[r2SCAN+rVV10] fivefold-coordinated site on the α-AlF3 (01-12) surface, ligand transfer F* + NbCl5 → Cl* + NbFCl4, which hands Cl to a top Al atom (originally bonded to 5 F), cell area 1.92 nm² (remark: the ligand ends on another atom): change in zero-point energy from the separated reactants to the separated products = -0.01 eV
[r2SCAN+rVV10] single Cu atom adsorbed on Al(111) at a biaxial strain of −1.5%: nearest-neighbor Al distance at the lowest-energy site = 2.38 angstrom, height above the topmost atom of the clean surface at the most stable adsorption site = 1.68 angstrom, Hirshfeld spin moment (absolute value) of the adsorbed atom at its global-minimum adsorption site = 0.00 Bohr magnetons, energy in the hcp hollow less that in the fcc hollow = -0.005 eV
[LC-ωPBE-D3(BJ)/SMD//B3LYP-D4] cleavage of the W–O bond by aqueous F⁻ in the WO2(OH)-OWO2OH cluster model of WO3, extra explicit waters: 4, etchant: 1 M, path: new group binds to the metal first (remark: this method missed its lab check; the metal has fewer neighbors than in many solids, so may react far more easily than its film; the metal may hold too few waters; ωB97M-V's barriers on metals are below measured ones; forms with a further bridge, which can be much lower, were left out): activation free energy at 25 °C (largest rise from the reactants or any earlier minimum) = 39.7 kJ/mol, base-10 logarithm of the per-bond Eyring rate in s⁻¹ at 25 °C and an etchant concentration of 1 mol L⁻¹ = 5.8
[HISS] V_O + F near the interface of m-HfO2(001) on amorphous SiO2, 0.5 Å from interface 2, on the monoclinic HfO2 side (remark: one site in one model; one charge is only metastable; includes a wider rearrangement of the stack; the same calculation in HSE06 missed its lab check): Fermi level above the monoclinic HfO2 VBM at which charge states -2 and -3 have equal formation energy = 7.03 eV
[binary-encounter-Bethe (BEB) theory on G0W0 levels//ωB97X-D3(BJ)] gaseous VO(OiPr)3, name: triisopropoxooxovanadium (remark: not checked against measurements): electron-impact ionization rate constant (Maxwellian EEDF, T_e = 2 eV) = 5.8e-16 m³/s, electron-impact ionization rate constant (Maxwellian EEDF, T_e = 3 eV) = 5.5e-15 m³/s, electron-impact ionization rate constant (Maxwellian EEDF, T_e = 5 eV) = 4.1e-14 m³/s, electron-impact ionization rate constant (Maxwellian EEDF, T_e = 10 eV) = 2.3e-13 m³/s
[r2SCAN + harmonic transition-state theory] tantalum hemicarbide (No. 164), chlorine diffusing interstitially, Cl on the C site with that C atom displaced, fastest direction, in the (001) plane, 1 bar each of HCl and H2, dilute limit, no compound formation (remark: not checked against measurements; the lowest interstitial has a host atom off its site, which may take a high barrier to reach; in the undisturbed crystal it would dissolve less, bind to vacancies more strongly and perhaps move faster; one saddle of the network is mostly a move of host atoms, with an assumed prefactor; one hop wasn't confirmed by a DFT saddle, so a barrier may be higher; reaching this path from the most stable site may cost more): log₁₀ of the permeability Φ (atoms m⁻¹ s⁻¹) at 100 °C = -91.5, log₁₀ of the permeability Φ (atoms m⁻¹ s⁻¹) at 400 °C = -43.3, log₁₀ of the permeability Φ (atoms m⁻¹ s⁻¹) at 800 °C = -20.9
[DFT (PBEsol)] monoclinic-phase Hf0.5Zr0.5O2 (P21/c) with 1.56% of anion sites occupied by S, 0 GPa, Hf16Zr16O63S quasirandom supercell, single configuration: one third of the trace of the static dielectric tensor at fixed strain = 20.2, smallest principal component of the clamped static dielectric tensor = 16.5, intermediate principal clamped static permittivity ε^S = 21.0, largest eigenvalue of the static dielectric tensor at fixed strain = 23.2
[ωB97X-D3(BJ)] gaseous Co(C2Me2)(CO)2(NO)⁻, doublet, anion of: (2-butyne)dicarbonyl(nitrosyl)cobalt: C2Me2-Co-N angle = 109 degrees
[RPBE ΔSCF on r2SCAN+rVV10 geometries] Ru(0001), with a full layer of H in fcc hollows, C atom (in a molecule with no bond to the surface; bonded to 3 H and O; 7.3 Å above the adsorbate-free surface's top heavy atom) of intact adsorbed Hf(OMe)4, coverage 0.99 per nm² (remark: its lab check passed, but had no case like this; the hole is probably overscreened in this small cell; a charge-transfer final state, so the main line may lie higher): C 1s binding energy (referenced to the Fermi level, calibrated to one measured line) = 287.31 eV
[r2SCAN meta-GGA] reduced-density amorphous InGaZnO4 (ρ = 5.24 g cm⁻³), O atom (bonded to 2 In and 1 Ga; 3.05 Å from the defect) at an O vacancy with one H 2.3 Å away (charge +1; as H on metal; the missing O was bonded to 1 In, 1 Ga and 1 Zn; the metals nearest to the vacant site are In at 2.1 Å, Zn at 2.4 Å, Ga at 3.3 Å, In at 3.5 Å and Zn at 3.7 Å) (remark: not checked against measurements; a learned potential made the glass; includes a lasting rearrangement of the glass; without the cell's charged background, about 0.2 eV higher per unit of positive charge; with the core hole its sign may differ): initial-state chemical shift of the O 1s binding energy from its mean in the defect-free film = 0.01 eV, initial-state O 1s core-level binding energy shift relative to the same atom in the defect-free structure = 0.11 eV
[r2SCAN meta-GGA] amorphous In-Ga-Zn oxide (In:Ga:Zn = 2:1:3), Zn atom (bonded to 4 O; 3.11 Å from the defect) at interstitial H (charge -1; as H on metal; nearest metals Zn at 1.7 Å, Zn at 1.9 Å, Zn at 2.5 Å, Zn at 2.8 Å and Zn at 3.1 Å) (remark: not checked against measurements; a learned potential made the glass; usually not the lowest form at this charge; includes a lasting rearrangement of the glass; without the cell's charged background, about 0.2 eV higher per unit of positive charge; with the core hole its sign may differ): initial-state chemical shift of the Zn 1s binding energy from its mean in the defect-free film = -0.04 eV, initial-state Zn 1s core-level binding energy shift relative to the same atom in the defect-free structure = 0.04 eV
[rev-vdW-DF2] solid Cu(C14H20O2)2 (C14H20O2 has SMILES CC(C)(C)C1=CC=C(C(C)(C)C)C(=O)C1=O), 2 formula units per primitive cell of the P21/c molecular crystal: Cu-O bond length (avg.) = 1.913 angstrom, closest intermolecular C···H contact = 2.75 angstrom, closest intermolecular O···H contact = 2.48 angstrom, minimum intermolecular H–H distance = 2.22 angstrom, closest intermolecular Cu···C contact = 3.50 angstrom
[HSE06 hybrid DFT] a Si dangling bond (backed by one Ge, one O and one Si) near the interface of HfO2/SiO2 on Si0.75Ge0.25(001) strained to Si, 0.6 Å into the Si0.75Ge0.25 from interface 1, the upper (001) face of Si0.75Ge0.25 against SiO2, total charge 0, reaction: Si-H + H2S → Si-SH + H2 (remark: one path at one site in one model; an end point may not be fully relaxed; the products have a lower arrangement; not checked against measurements): energy of the transition state relative to the final state = 2.34 eV
[r2SCAN+rVV10] diffusion of the Ti self-interstitial along the coincidence interface of C54 TiSi2(001) with two sheets of graphene, matched at 1:4 surface cells, rotated by 0.1°, graphene strained by -2.8% and -3.4%, with a the shortest axis and c the longest (remark: the same calculation in r2SCAN missed its lab check; an idealized interface; the defect's lowest form includes an antisite, and might come apart; a path might leave an antisite behind): migration barrier in the easiest direction minus the bulk's, plus the segregation energy = -2.00 eV
[optB88-vdW//rev-vdW-DF2] HF adsorbed on Al-terminated RuAl(100) precovered with 14.9 F per nm², 1.07 nm² cell (remark: the same calculation in rev-vdW-DF2 missed its lab check on clean surfaces; the surface itself rearranges; an adsorbed state may be short-lived): shift in adsorption energy vs. the clean surface (positive if weaker) = -0.02 eV
[rev-vdW-DF2] the reaction Si3H8* → SiH3SiHSiH3* + H* on Si-terminated Mo3Si(110) precovered with 17.0 O per nm², 1.35 nm² cell (remark: the layer has a lower arrangement that the search missed; the saddle has no imaginary mode on a rigid slab; the surface itself rearranges; counts from the reactant's rearranged layer; the top may be too high, as its layer is in a higher form than the reactant's; the search may have missed a lower arrangement of the layer; may include a further rebuilding of the surface): breaking Si-H bond distance at the TS = 2.15 angstrom, q_Bader(ads) at the TS = -0.44 e, ZPE correction to the forward barrier = -0.04 eV